{"formula": "Au2O10Pd7", "sg": "P-1, No. 2", "xc": "DFT (r2SCAN)", "calculated density [g/cc]": 8.66, "E_hull (compound itself excluded from the hull) [meV per atom]": 37, "cohesive energy Ec [eV per atom]": 3.79, "N(EF) [per eV per atom]": 0.14}
{"formula": "Al4B4MoW3", "sg": "Amm2, No. 38", "xc": "Meep, on r²SCAN", "transmission of the wire grid at 365 nm [%]": 58}
{"formula": "InLiNiZr", "sg": "F-43m, No. 216", "case": "temperature: 600, bands: hse06, carriers: holes, doping: 19", "xc": "perturbation theory (r²SCAN)", "AMSET input high-frequency relative permittivity": 22.1}
{"formula": "C4H4BBr", "sg": "P2_12_12, No. 18", "xc": "G0W0 with the Bethe-Salpeter equation (from r²SCAN)", "calculated optical band gap (G0W0-BSE) [eV]": 2.07, "lowest G₀W₀-BSE excitation energy at Q = 0 [eV]": 2.12, "calculated exciton binding energy included in the optical gap [eV]": 2.16}
{"formula": "ZrSn2Se4", "sg": "Pbam", "case": "temperature: 900, bands: hse06, carriers: electrons, doping: 19", "xc": "strained cells' stresses (r²SCAN+rVV10)", "AMSET input longitudinal modulus [GPa]": 37}
{"formula": "LiCo3Ni4Si14", "sg": "C2/m", "case": "(102) surface, no spin", "xc": "DFT (r2SCAN)", "surface energy [J/m²]": 1.4}
{"formula": "Sc4O3N", "sg": "R-3m", "case": "no spin", "xc": "DFT (r2SCAN)", "calculated density [g/cc]": 4.52, "N(EF) [per eV per atom]": 0.33}
{"formula": "MoN6V5", "sg": "P-62m, No. 189", "case": "(21-30) slab", "xc": "DFT (r2SCAN)", "surface energy [J/m²]": 3.3}
{"formula": "Ca16N32Sn9TiZr6", "sg": "C2/m, No. 12", "xc": "DFT (r2SCAN)", "mean atomic volume [Å3/atom]": 13}
{"formula": "AlH3", "sg": "R-3c", "xc": "DFT (r2SCAN)", "bulk modulus B0 [GPa]": 38, "observed": "bulk modulus = 40 GPa"}
{"formula": "Zn2W3O8", "sg": "P63mc", "case": "temperature: 300, grain: 50", "xc": "Boltzmann equation in PET-MAD, on a structure that the potential relaxed and DFT didn't", "relative coherence contribution to the lattice thermal conductivity at room temperature (BTE, machine-learned potential) [%]": 1.83, "fraction of the scattering of heat-carrying phonons arising from four-phonon (4ph) processes at room temperature in a Boltzmann transport calculation with a machine learning interatomic potential (MLIP) [%]": 4.7, "κ-weighted median phonon MFP (MLIP, BTE, 300 K) [nm]": 73.9, "phonon thermal conductivity along a at room temperature from the BTE with MLIP force constants [W m-1 K-1]": 14.52, "MLIP-BTE κl ∥ b at room temperature [W m-1 K-1]": 14.52, "phonon thermal conductivity along the c axis at room temperature from the BTE with an ML potential [W m-1 K-1]": 7.38}
{"formula": "AlGaMg2O5", "sg": "Ima2, No. 46", "xc": "DFT (r2SCAN)", "enthalpy of formation [eV per atom]": -2.7}
{"formula": "La6Ni6P16S", "sg": "Cm, No. 8", "case": "(010) slab, treated as non-magnetic", "xc": "DFT (r2SCAN)", "surface energy [J/m²]": 1.1}
{"formula": "LiO3V", "sg": "C2/c, No. 15", "xc": "DFT (r2SCAN)", "calculated density [g/cc]": 2.73, "E_hull (compound itself excluded from the hull) [meV per atom]": -7, "cohesive energy Ec [eV per atom]": 5.48, "observed": "density = 3.0005 g/cm³ (monoclinic)"}
{"formula": "C54 Si2Ti", "sg": "Fddd, No. 70", "case": "(311) slab", "xc": "DFT (r2SCAN)", "E_vac − EF [eV]": 4.1, "observed": "Si2Ti (Fddd): work function = 3.95 eV"}
{"formula": "CoNiBe6", "sg": "Fm-3m", "xc": "DFT (r2SCAN)", "magnetic moment [μB/atom]": 0.1}
{"formula": "Ag3AuIn2Ga2Te8", "sg": "P-4", "case": "temperature: 900, bands: hse06, carriers: holes, doping: 19", "xc": "AMSET without the carriers' screening of phonons (r²SCAN's bands fitted to HSE06's, with spin-orbit coupling)", "hole mobility at 900 K (AMSET) [cm²/(V s)]": 29, "second-best-axis μp at 900 K computed with AMSET [cm²/(V s)]": 29, "relative contribution of polar optical phonons to hole scattering in the pure crystal at 900 K [%]": 89, "inverse hole lifetime due to polar phonons in the impurity-free crystal at 900 K [per ps]": 96.6, "hole drift mobility μ computed using AMSET at a carrier density of 10¹⁹ cm⁻³ and 900 K [cm²/(V s)]": 25, "σ (p = 10¹⁹ cm⁻³, 900 K, AMSET) [S/cm]": 41}
{"formula": "CaSnTe2", "sg": "P4/mmm, No. 123", "xc": "r²SCAN+rVV10", "calculated density [g/cc]": 5.36, "E_hull (compound itself excluded from the hull) [meV per atom]": 11, "cohesive energy Ec [eV per atom]": 3.77}
{"formula": "BaKNb2O6", "sg": "Fm-3m, No. 225", "xc": "DFT (r2SCAN)", "rms group velocity of electrons at the Fermi energy [10⁵ m/s]": 6.31, "a-axis plasma energy ħω_p [eV]": 3.83, "unscreened plasma frequency along b [eV]": 3.83, "ħω_p,c [eV]": 3.83}
{"formula": "Mo3S3Br", "sg": "R-3", "case": "(10-11) surface", "xc": "r²SCAN+rVV10", "E_vac − EF [eV]": 5.2}
{"formula": "AlAsGeHf3Ni3", "sg": "C222_1, No. 20", "xc": "Meep, on r²SCAN with the gap of HSE06", "remark": "a lower bound", "extinction ratio of the wire grid at 365 nm [dB]": 67.6}
{"formula": "F5MoNTl3", "sg": "P1, No. 1", "xc": "r²SCAN+U", "mean atomic volume [Å3/atom]": 19}
{"formula": "Hg3CrO6", "sg": "P-1", "case": "temperature: 300", "xc": "Boltzmann equation in PET-MAD, on a structure that the potential relaxed and DFT didn't", "average fractional linewidth Γ/ω at room temperature from the phonon BTE with an ML potential [%]": 36.17}
{"formula": "NaSe2Ta", "sg": "P6_3/mmc, No. 194", "xc": "DFT (r2SCAN)", "calculated density [g/cc]": 7.45, "E_hull (compound itself excluded from the hull) [meV per atom]": -5, "cohesive energy Ec [eV per atom]": 4.62}